Simulation summary

With DFT-HSE06, we obtain for a H interstitial defect paired with a N vacancy in cubic boron nitride (charge +1, spin 1/2, about C3v symmetry, nucleus: B with 4 N at 1.56 Å, 3.12 Å from the atom with the most spin, mean of 3 alike) (remark: in a test radical the isotropic part was over 25% off the all-electron value) a ¹¹B Fermi contact term A_iso of 5.66 MHz and a dipolar hyperfine coupling T of ¹¹B (A∥ = a_iso + 2T) of 0.69 MHz.